Formula	Symmetry	System	Method	Remark	Result
C_i at the asymmetric Σ27 GB of fcc Ir, (1 -4 1)/(-11 -4 5), θ = 35.4°	-	site no. 18 of 148 in order of increasing energy from a machine-learning potential, 1.06 solutes per nm²	r2SCAN + Landauer transport	this method missed its lab check on pure metals' clean boundaries	excess specific resistance relative to the clean boundary 0.011 fΩ m²; specific resistance 0.633 fΩ m²; ⟨R⟩ for electrons impinging from the (1 -4 1) grain 56.7 %; ⟨R⟩ for electrons impinging from the (-11 -4 5) grain 55.9 %; specific Landauer conductance (per unit area) 0.8893 ×10¹⁵ S/m²
transition state of the gas-phase ligand exchange SiBr4 + Al(N(CH3)2)3 → SiBr3N(CH3)2 + Al(N(CH3)2)2Br	-	singlet reaction channel	ωB97X-D3(BJ)	-	length of the breaking Si–Br bond 2.23 Å; Mayer bond order of the scissile silicon–bromine bond 1.06; length of the breaking Al–N bond 1.84 Å; Mayer bond order of the scissile aluminum–nitrogen bond 0.89; r(Si–N) for the bond being formed 2.89 Å; Mayer bond index for the forming Si-N bond 0.15
wurtzite GaN	P63mc	Sn on Ga's site next to interstitial N, in its lowest form at each charge	DFT (r2SCAN)	not checked against measurements	relaxation volume of the defect with charge 0 16.4 Å^3; dE_f/dε for biaxial strain in the (001) plane, tension positive, q = 0 -403 meV/%; dE_f/dε for uniaxial stress ∥ [100] (ε > 0 in tension, q = 0, min. over orientations) -139 meV/%; highest slope of formation energy vs. tensile strain among defect orientations, uniaxial stress along [100], charge 0 -129 meV/%
the gas-phase protolysis BBr(OCH3)2 + CH3OH → B(OCH3)3 + HBr	-	-	transition-state theory with Eckart tunneling on r2SCAN-D4//ωB97X-D3(BJ)	the same calculation in ωB97M-V missed its lab check on rates; overstated, as the saddle lies below the reactants	log10(k∞/cm³ molecule⁻¹ s⁻¹) at 100 °C -15.1; log10(k∞/cm³ molecule⁻¹ s⁻¹) at 200 °C -15.1; log10(k∞/cm³ molecule⁻¹ s⁻¹) at 300 °C -15.0; log10(k∞/cm³ molecule⁻¹ s⁻¹) at 400 °C -15.0
amorphous mixed oxide of indium, gallium and zinc in the atomic proportions 3:2:1	-	O atom (bonded to 3 In and 1 Ga; 2.86 Å from the defect) at an O vacancy holding one H (charge +1; as H on metal; the missing O was bonded to 3 In and 1 Ga; nearest metals In at 2.1 Å, In at 2.3 Å, In at 2.3 Å, Ga at 2.4 Å and Ga at 3.7 Å)	LAK on r2SCAN geometries	such values missed their lab check; a learned potential made the glass	¹⁷O C_Q -1.61 MHz
gas-phase dissociative ionization e⁻ + MnCp(CO)2(OH2) → MnCp(CO)(OH2)⁺ + CO + 2 e⁻	-	-	B2GP-PLYP-D3(BJ)//ωB97X-D3(BJ)	not checked against measurements	thermodynamic energy threshold E_thr at 0 K 7.77 eV
bare monoclinic HfO2(-111)	-	one impact of a neutral 25 eV He atom, incident along the normal, on a line that passes 0.80 Å from O 1.2 Å below the top and 1.59 Å from Hf 1.2 Å below the top, slab at 0 K	r2SCAN+rVV10 on r2SCAN geometries	not checked against measurements; one trajectory, not a mean	lasting energy change of the relaxed slab holding the He and whatever left it, at rest, relative to the untouched slab and the free projectile 1.07 eV
h-BN-like Al0.75Sc0.25N with 6.25% Si and 2.08% compensating vacancies on the cation sublattice, constrained to be planar	-	epitaxial constraint: wurtzite-phase (0001), biaxial strain -3%, single quasirandom configuration, Al32Sc12Si3N48	HSE06 on r2SCAN+rVV10 geometries	not checked against measurements	film energy relative to the wurtzite-type film 490.4 meV per formula unit
the reaction Mo(CH3C(O)CHC(CH2)O)(acac)* → Mo(acac)* + CH3C(O)CHC(CH2)O* on Mo(111)	-	acac: acetylacetonate	optB88-vdW//rev-vdW-DF2	the same calculation in rev-vdW-DF2 missed its lab check; close to its periodic image, so may depend on the cell's size; the barrier may be far too high, as the path may not begin at the reactant's lowest pose	transition-state energy relative to the adsorbed reactant 0.58 eV
adsorbate-free β-phase Ga2O3(010)	-	ordered monolayer of the phosphonic acid C12H27O3P (R-PO(OH)2 → RPO3H* + H*, R = dodecyl, H* on a surface anion), 1.46 molecules/nm², 1 per cell	BEEF-vdW on rev-vdW-DF2 geometries	this kind of calculation missed its lab check; such changes were mostly too negative; protons moved, so the layer isn't quite the equation's product	Φ_coated − Φ_uncoated (step in E_vac at zero band bending) 0.27 eV
Si2N2O	Cmc21	interstitial Pt, in the lowest form on its migration path	DFT (r2SCAN)	a rival form or path lies close; not checked against measurements	lowest principal elastic dipole moment at charge 0 (positive sign: defect expands the lattice) 3.3 eV; intermediate principal elastic dipole component, charge 0 (sign convention: positive = expansive) 5.1 eV; largest eigenvalue of the defect force-dipole tensor at charge 0 (positive when the defect expands the lattice) 7.2 eV
intermediate in the gas-phase ligand-exchange reaction InF3 + SiH2I2 → InF2I + SiH2FI	-	multiplicity 1, old and new bonds coexisting, off-pathway	PW6B95-D3(BJ)//ωB97X-D3(BJ)	not checked against measurements	enthalpy at 298 K with respect to the infinitely separated reactants -77.4 kJ/mol